fluorinated wurtzite ZnO (10-10) surface with an F coverage of 11.9 nm⁻², ligand transfer F* + SiH4 → H* + SiH3F, which hands H to a top Zn atom (originally bonded to 4 F and 1 O), 1.34 nm² surface cell; transition-state theory on RPBE//r2SCAN+rVV10 (remark: r2SCAN+rVV10 missed its lab check on barriers; the surface is metastable, as it has a lower form); base-10 logarithm of the forward rate per unoccupied site in s⁻¹, from the gas at 1 Torr, 150 °C -11.7; base-10 logarithm of the forward rate per unoccupied site in s⁻¹, from the gas at 1 Torr, 250 °C -9.0; base-10 logarithm of the forward rate per unoccupied site in s⁻¹, from the gas at 1 Torr, 350 °C -7.1
Si0.5Ge0.5(100), with OH on each dimer's Si and H on its Ge, on alternate sides of the row, etch step (*GeH)(*Si)2Si(OH) + HBr(g) → (*GeH)(*Si)2SiBr + H2O(g) (HBr replacing OH), at the Si that starts bonded to O at 1.66, Si at 2.35, Si at 2.36 and Ge at 2.47 Å, whose 1.66 Å bond breaks, 1.22 nm² cell; transition-state theory on HSE06-D3(BJ)//r2SCAN+rVV10 with a ωB97M-V cluster correction (remark: r2SCAN+rVV10 missed its lab check on barriers; one random arrangement of the alloy); log10 of the forward rate per vacant site (s⁻¹) from the gas at a reactant partial pressure of 1 Torr and 25 °C -4.1; log10 of the forward rate per vacant site (s⁻¹) from the gas at a reactant partial pressure of 1 Torr and 250 °C -1.3; log10 of the forward rate per vacant site (s⁻¹) from the gas at a reactant partial pressure of 1 Torr and 600 °C 0.2; log base 10 of the per-second reaction rate constant of the adsorbed species at 25 °C 0.0; log base 10 of the per-second reaction rate constant of the adsorbed species at 250 °C 5.4; log base 10 of the per-second reaction rate constant of the adsorbed species at 600 °C 8.3
hydroxylated rutile SnO2(110) with 4.7 terminal OH and 4.7 μ-OH per nm², reaction O-InCl2* + H2O → O-InCl(OH)* + HCl (co-reactant's ligand exchange; following O-H* + InCl3 → O-InCl2* + HCl; the grafted In is bonded to one O and one OH of the surface), 1.29 nm² surface cell; transition-state theory on rev-vdW-DF2//r2SCAN+rVV10 (remark: r2SCAN+rVV10 missed its lab check on barriers; sensitive to the slab's thickness; the products lie above the transition state); log10 of the rate in s⁻¹ per unoccupied site for gas-phase reactant at 1 Torr crossing the barrier at 100 °C -0.2; log10 of the rate in s⁻¹ per unoccupied site for gas-phase reactant at 1 Torr crossing the barrier at 200 °C 0.1; log10 of the rate in s⁻¹ per unoccupied site for gas-phase reactant at 1 Torr crossing the barrier at 300 °C 0.4; log10 of the rate in s⁻¹ per unoccupied site for gas-phase reactant at 1 Torr crossing the barrier at 400 °C 0.6; log10[k(100 °C)/s⁻¹], starting from the adsorbed state -0.1; log10[k(200 °C)/s⁻¹], starting from the adsorbed state 2.6
clean (110) face of GaSb, reaction Zn(CH3)2(g) → ZnCH3* + CH3* (dissociative adsorption; ZnCH3 goes to the Sb atom and CH3 to the Ga atom) at two bonded surface atoms (bare Ga and bare Sb), 1.58 nm² surface cell; transition-state theory on ωB97M-V//r2SCAN+rVV10 (remark: r2SCAN+rVV10 missed its lab check on barriers); log10 of the rate in s⁻¹ per unoccupied site for gas-phase reactant at 1 Torr crossing the barrier at 400 °C 4.2; log10 of the rate in s⁻¹ per unoccupied site for gas-phase reactant at 1 Torr crossing the barrier at 550 °C 3.9; log10 of the rate in s⁻¹ per unoccupied site for gas-phase reactant at 1 Torr crossing the barrier at 700 °C 3.6; log10[k(400 °C)/s⁻¹], starting from the adsorbed state 9.6; log10[k(550 °C)/s⁻¹], starting from the adsorbed state 10.1; log10[k(700 °C)/s⁻¹], starting from the adsorbed state 10.5
2×1-reconstructed diamond(001) surface, otherwise fully H-terminated, reaction H(g) + F* → HF(g) (abstraction by a radical) at a surface C atom, neighbouring C capped by H, 1.01 nm² simulation cell; transition-state theory on HSE06-D3(BJ)//r2SCAN+rVV10 (remark: r2SCAN+rVV10 missed its lab check on barriers); log10 of the rate in s⁻¹ per unoccupied site for gas-phase reactant at 1 Torr crossing the barrier at 700 °C 0.1; log10 of the rate in s⁻¹ per unoccupied site for gas-phase reactant at 1 Torr crossing the barrier at 900 °C 1.1; log10 of the rate in s⁻¹ per unoccupied site for gas-phase reactant at 1 Torr crossing the barrier at 1100 °C 1.8
alpha-cristobalite SiO2 (101) surface bearing 4.9 F per square nanometre, ligand transfer F* + HBr → Br* + HF, which hands Br to a top Si atom (originally bonded to 3 O and 1 F), 1.63 nm² surface cell; transition-state theory on RPBE//r2SCAN+rVV10 (remark: r2SCAN+rVV10 missed its lab check on barriers); base-10 logarithm of the forward rate per unoccupied site in s⁻¹, from the gas at 1 Torr, 150 °C -20.2; base-10 logarithm of the forward rate per unoccupied site in s⁻¹, from the gas at 1 Torr, 250 °C -15.9; base-10 logarithm of the forward rate per unoccupied site in s⁻¹, from the gas at 1 Torr, 350 °C -12.9
4H-polytype SiC(0001) with one F atom bonded to each outermost Si, etch step (*C)3SiF + F(g) → (*C)2SiF2 + *C• (F• breaking the Si-C back bond, from the Si side), 0.98 nm² surface cell; transition-state theory on rev-vdW-DF2//r2SCAN+rVV10 (remark: r2SCAN+rVV10 missed its lab check on barriers; on the hexagonally stacked one of this polytype's two terraces; semilocal DFT tends to lower or remove radicals' barriers); base-10 logarithm of the forward rate per unoccupied site in s⁻¹, from the gas at 1 Torr, 25 °C 3.0; base-10 logarithm of the forward rate per unoccupied site in s⁻¹, from the gas at 1 Torr, 250 °C 3.3; base-10 logarithm of the forward rate per unoccupied site in s⁻¹, from the gas at 1 Torr, 600 °C 3.6; log10 of the kinetic constant in s⁻¹ for the adsorbed molecule passing over the barrier at 25 °C 8.8
unpassivated Al(111) surface, reaction N2H4 → NH2* + NH2* (dissociative adsorption), 1.10 nm² surface cell; transition-state theory on r2SCAN+rVV10 (remark: this method missed its lab check on barriers; a structure isn't fully relaxed); log10 of the rate in s⁻¹ per unoccupied site for gas-phase reactant at 1 Torr crossing the barrier at 400 °C 4.8; log10[k(100 °C)/s⁻¹], starting from the adsorbed state 6.7; log10[k(200 °C)/s⁻¹], starting from the adsorbed state 7.9; log10[k(300 °C)/s⁻¹], starting from the adsorbed state 8.7; log10[k(400 °C)/s⁻¹], starting from the adsorbed state 9.3
(0001) surface of β-Si3N4 covered with NH2 (6.0 nm⁻²) and NH (6.0 nm⁻²), reaction N-SiH(NMe2)2* + N → N-Si(NMe2)2* + NH (hydrogen abstraction by a radical; following N-H* + SiH(NMe2)3 → N-SiH(NMe2)2* + HNMe2; the grafted Si is bonded to one NH of the surface), 1.50 nm² supercell; transition-state theory on RPBE//r2SCAN+rVV10 (remark: not checked against measurements); log10 of the gas-surface reaction rate per available site (s⁻¹) at a reactant partial pressure of 1 Torr and 100 °C 1.9; log10 of the gas-surface reaction rate per available site (s⁻¹) at a reactant partial pressure of 1 Torr and 200 °C 2.5; log10 of the gas-surface reaction rate per available site (s⁻¹) at a reactant partial pressure of 1 Torr and 300 °C 3.0; log10 of the gas-surface reaction rate per available site (s⁻¹) at a reactant partial pressure of 1 Torr and 400 °C 3.3
H-covered Ge(001)-2×1, reaction GeH3SiH3(g) + H* → GeH3* + SiH4(g) (exchange with a surface group; the two bonds swap partners) at a surface Sn atom next to Ge, 2.56 nm² cell; transition-state theory on ωB97M-V//r2SCAN+rVV10 with a CCSD(T) cluster correction (remark: not checked against measurements); log10 of the rate in s⁻¹ per unoccupied site for gas-phase reactant at 1 Torr crossing the barrier at 300 °C -12.7; log10 of the rate in s⁻¹ per unoccupied site for gas-phase reactant at 1 Torr crossing the barrier at 400 °C -10.5; log10 of the rate in s⁻¹ per unoccupied site for gas-phase reactant at 1 Torr crossing the barrier at 500 °C -8.8; log10[k(300 °C)/s⁻¹], starting from the adsorbed state -5.1; log10[k(400 °C)/s⁻¹], starting from the adsorbed state -2.5; log10[k(500 °C)/s⁻¹], starting from the adsorbed state -0.5
clean GaAs(110), reaction H2 → H* + H* (dissociative adsorption), 1.35 nm² surface cell; transition-state theory on RPBE//r2SCAN+rVV10 (remark: r2SCAN+rVV10 missed its lab check on barriers); log10 of the rate in s⁻¹ per unoccupied site for gas-phase reactant at 1 Torr crossing the barrier at 100 °C -15.5; log10 of the rate in s⁻¹ per unoccupied site for gas-phase reactant at 1 Torr crossing the barrier at 200 °C -11.4; log10 of the rate in s⁻¹ per unoccupied site for gas-phase reactant at 1 Torr crossing the barrier at 300 °C -8.7; log10 of the rate in s⁻¹ per unoccupied site for gas-phase reactant at 1 Torr crossing the barrier at 400 °C -6.9
LaF3(0001), ligand transfer F* + SnCl4 → Cl* + SnFCl3, which hands Cl to a top La atom (originally bonded to 9 F), 1.33 nm² cell; transition-state theory on RPBE//r2SCAN+rVV10 (remark: r2SCAN+rVV10 missed its lab check on barriers; a lower path may exist); base-10 logarithm of the forward rate per unoccupied site in s⁻¹, from the gas at 1 Torr, 150 °C -19.4; base-10 logarithm of the forward rate per unoccupied site in s⁻¹, from the gas at 1 Torr, 250 °C -15.7; base-10 logarithm of the forward rate per unoccupied site in s⁻¹, from the gas at 1 Torr, 350 °C -13.2
(-111) face of β-ZrF4, ligand transfer F* + Al(CH3)3 → CH3* + AlF(CH3)2, which hands CH3 to a top Zr atom (originally bonded to 6 F), 1.80 nm² surface cell; transition-state theory on HSE06-D3(BJ)//r2SCAN+rVV10 (remark: r2SCAN+rVV10 missed its lab check on barriers; a higher saddle may lie on the way; a lower path may exist; the products lie above the transition state); base-10 logarithm of the forward rate per unoccupied site in s⁻¹, from the gas at 1 Torr, 150 °C 4.8; base-10 logarithm of the forward rate per unoccupied site in s⁻¹, from the gas at 1 Torr, 250 °C 3.8; base-10 logarithm of the forward rate per unoccupied site in s⁻¹, from the gas at 1 Torr, 350 °C 3.2; log10 of the kinetic constant in s⁻¹ for the adsorbed molecule passing over the barrier at 150 °C 8.4; log10 of the kinetic constant in s⁻¹ for the adsorbed molecule passing over the barrier at 250 °C 9.2; log10 of the kinetic constant in s⁻¹ for the adsorbed molecule passing over the barrier at 350 °C 9.7
bare Au(111), reaction SiH2Cl2 → SiH2Cl* + Cl* (dissociative adsorption), 1.16 nm² cell; transition-state theory on rev-vdW-DF2//r2SCAN+rVV10 (remark: r2SCAN+rVV10 missed its lab check on barriers; a lower path may exist); log10 of the rate in s⁻¹ per unoccupied site for gas-phase reactant at 1 Torr crossing the barrier at 100 °C -10.0; log10 of the rate in s⁻¹ per unoccupied site for gas-phase reactant at 1 Torr crossing the barrier at 200 °C -7.6; log10 of the rate in s⁻¹ per unoccupied site for gas-phase reactant at 1 Torr crossing the barrier at 300 °C -6.0; log10 of the rate in s⁻¹ per unoccupied site for gas-phase reactant at 1 Torr crossing the barrier at 400 °C -4.9; log10[k(100 °C)/s⁻¹], starting from the adsorbed state -3.6; log10[k(200 °C)/s⁻¹], starting from the adsorbed state -0.4
Ge(110), with one F on each top Ge atom, etch step (*Ge)(*GeF)2GeF + H2O(g) → (*Ge)(*GeF)GeF(OH) + *GeHF (H2O breaking the Ge-Ge chain bond), 1.36 nm² cell; transition-state theory on r2SCAN+rVV10 (remark: this method missed its lab check on barriers); log10 of the forward rate per vacant site (s⁻¹) from the gas at a reactant partial pressure of 1 Torr and 25 °C -14.4; log10 of the forward rate per vacant site (s⁻¹) from the gas at a reactant partial pressure of 1 Torr and 250 °C -7.6; log10 of the forward rate per vacant site (s⁻¹) from the gas at a reactant partial pressure of 1 Torr and 600 °C -3.8; log base 10 of the per-second reaction rate constant of the adsorbed species at 25 °C -13.1; log base 10 of the per-second reaction rate constant of the adsorbed species at 250 °C -2.3; log base 10 of the per-second reaction rate constant of the adsorbed species at 600 °C 3.5
H-passivated InN(0001) (2×2) surface with N adatoms, reaction Ga(CH3)3(g) + H* → Ga(CH3)2* + CH4(g) (exchange with a surface group; the molecule's C atom bonds to the surface group's H atom, and the rest of the molecule stays on the surface) at a surface N adatom, 1.30 nm² surface cell; transition-state theory on r2SCAN+rVV10 (remark: not checked against measurements); log10 of the rate in s⁻¹ per unoccupied site for gas-phase reactant at 1 Torr crossing the barrier at 400 °C 3.8; log10 of the rate in s⁻¹ per unoccupied site for gas-phase reactant at 1 Torr crossing the barrier at 550 °C 3.3; log10 of the rate in s⁻¹ per unoccupied site for gas-phase reactant at 1 Torr crossing the barrier at 700 °C 3.0; lg(k/s⁻¹), intermediate → TS, at 400 °C 0.7; lg(k/s⁻¹), intermediate → TS, at 550 °C 3.0; lg(k/s⁻¹), intermediate → TS, at 700 °C 4.6